{"compound": "clean (110) surface of tantalum", "system": "surface Ta atom (bonded to H and 10 Ta; level with the adsorbate-free surface's top heavy atom; one of 4 alike) beside reacted PH3 (split into P (on Ta) and 3 × H (on Ta)), adsorbate coverage of 0.81 per nm²", "method": "r²SCAN on r²SCAN+rVV10 geometries", "remark": "other products may be lower", "ground-state QTAIM charge of Ta [e]": 0.06, "final-state Bader charge of Ta, including the core-hole charge [e]": -0.64, "range of initial-state Ta 4f7/2 core-level shifts among like atoms (max − min) [eV]": 0.19}